the reaction Ru(C6H6)(chd)* → Ru(cyclo[CH2CHCHCHCHCH])(C6H6)* + H* on Ru(0001) precovered with 3.8 NH per nm², 1.59 nm² cell, chd: 1,3-cyclohexadiene by harmonic transition-state theory on rev-vdW-DF2 (remark: this method missed its lab check on clean surfaces' barriers; may be too fast, as any rise to the separated fragments isn't counted) → log10 of the forward rate constant in s⁻¹ at 200 °C 1.1, log10 of the forward rate constant in s⁻¹ at 300 °C 3.1, log10 of the forward rate constant in s⁻¹ at 400 °C 4.6
the reaction Mo((CH3)3CN)Cl* → MoCl* + (CH3)3CN* on Mo(110) by harmonic transition-state theory on optB88-vdW//rev-vdW-DF2 (remark: the same calculation in rev-vdW-DF2 missed its lab check on barriers; the saddle is mainly another motion than the bond's breaking) → log10 of the forward rate constant in s⁻¹ at 200 °C 6.0, log10 of the forward rate constant in s⁻¹ at 300 °C 7.1, log10 of the forward rate constant in s⁻¹ at 400 °C 7.9, 300 °C reverse rate constant per site at unit coverages, log10(k/s⁻¹) 5.7